Q: What does r²SCAN give for Ba₂H₃Cl (#164)?
A: The in-plane (ab) electron effective mass is 0.71 mₑ and the effective electron mass in the c direction is 0.41 mₑ.